DFT results

isolated slab of 6 cation layers cleaved from bulk rutile TiO2 (P42/mnm) along the (110) plane, 2×1 cell, bare, doped with 1 N for O and 1 F for O per 38 Å² cell, dopants in the middle layers
functional: r2SCAN+rVV10
remark: not checked against measurements
shortest interatomic distance between F and N: 3.94 Å
average change in bond vectors far from the dopants: 0.01 Å

freestanding ZrO2 membrane with (101) faces and 6 cation layers, derived from the tetragonal P42/nmc polymorph, indexed on a 3.6 × 3.6 × 5.2 Å cell, bare, doped with 1 N for O and 1 F for O per 45 Å² cell, dopants in the second cation layer
functional: r2SCAN+rVV10
remark: not checked against measurements
shortest interatomic distance between F and N: 4.25 Å
average change in bond vectors far from the dopants: 0.04 Å